Calculated properties

PBEsol run on CsCl-type CdSr, Sr-site Ba, 1 of 16 replaced finished: substitutional energy = 0.04 eV
PBEsol run on stannite GaZn2CuSe4 (I-42m), Cu-site Mg, 1 of 4 replaced finished: substitutional energy = -0.55 eV
PET-OMat-S (machine-learned potential) run on Ti (P6/mmm), substitutional Ta (11-fold site), 1 of 36 replaced finished: substitutional energy = 0.32 eV
r²SCAN+rVV10 run on SnGeSiN4 (P2_1/m), Sn-site Sb, 1 of 4 replaced (remark: doubtful: it includes the strain energy of another functional's geometry) finished: substitutional energy = 2.36 eV
PBEsol run on CdZn2Te3 (P63mc), Cu substituting for Zn (site 1 of 2), 1 in 12 finished: substitutional energy = 1.11 eV
revPBE run on ScYF6 (Fm-3m), Y-site Zr, 1 of 4 replaced (remark: doubtful: it includes the strain energy of another functional's geometry) finished: substitutional energy = 3.31 eV
PBEsol run on CSi7 (Amm2), As substituting for C, 1 in 4 finished: substitutional energy = -1.90 eV
revPBE run on Pd6GeSi2 (P3), Si-site Bi (site 1 of 2), 1 of 6 replaced (remark: doubtful: it includes the strain energy of another functional's geometry) finished: substitutional energy = 1.80 eV
PBE run on Cd5STe4 (Cm), Al substituting for Cd (site 4 of 5), 1 in 15 (remark: doubtful) finished: substitutional energy = 0.65 eV
r2SCAN run on TiSb2 (I4/mcm), Ti-site Zr, 1 of 8 replaced finished: substitutional energy = -0.41 eV
MACE-MPA-0 (machine-learned potential) run on TiCs2Cl6 (Fm-3m), Cl-site O, 1 of 24 replaced finished: substitutional energy = -0.21 eV
PET-OMat-S (machine-learned potential) run on kesterite-type SnZnCu2S4, Sn-site Ga, 1 of 4 replaced finished: substitutional energy = -0.79 eV
MACE-MPA-0 (machine-learned potential) run on NaBiTi2O6 (R3), Sb substituting for Ti (3-fold site), 1 in 8 finished: substitutional energy = 5.30 eV
MACE-MPA-0 (machine-learned potential) run on ZrSc2As2Se2 (Pmmm), Se-site P (next to 2 Sc and 2 Zr), 1 of 8 replaced finished: substitutional energy = 1.05 eV
PET-MAD-S 1.6 (machine-learned potential) run on PtSrAs (P6_3/mmc), As-site Ga, 1 of 8 replaced finished: substitutional energy = 0.56 eV
PET-OMat-S (machine-learned potential) run on MoWSe4 (P-6m2), W-site In, 1 of 4 replaced (remark: doubtful: it includes the strain energy of another functional's geometry) finished: substitutional energy = 3.65 eV
PBEsol run on Sc4GaN5 (R-3m), Ge substituting for Ga, 1 in 4 finished: substitutional energy = 0.62 eV
SevenNet-0 (machine-learned potential) run on Ca4SiGe (P4/mmm), Ge-site Bi, 1 of 4 replaced finished: substitutional energy = -0.65 eV
optB88-vdW run on GeSiO4 (P-42_1m), Ge-site Sn, 1 of 4 replaced (remark: doubtful: it includes the strain energy of another functional's geometry) finished: substitutional energy = 1.07 eV
PBEsol run on TiHfO4 (I-4m2), Ti-site Ga, -1.6% (001) epitaxial strain, dopant fraction 1/5 finished: substitutional energy = 6.00 eV
PBEsol run on SnGe4C (P3m1), In substituting for Sn, 1 in 4 finished: substitutional energy = -0.07 eV
PBE run on BiPd (P6_3/mmc), Bi-site Pb, 1 of 16 replaced finished: substitutional energy = 0.15 eV
r2SCAN run on WCoP (Pnma), W-site Hf, 1 of 8 replaced finished: substitutional energy = -2.03 eV
r²SCAN+D4 run on wurtzite CdS (P6_3mc), Cd-site Ag, 1 of 18 replaced (remark: doubtful: it includes the strain energy of another functional's geometry) finished: substitutional energy = 2.42 eV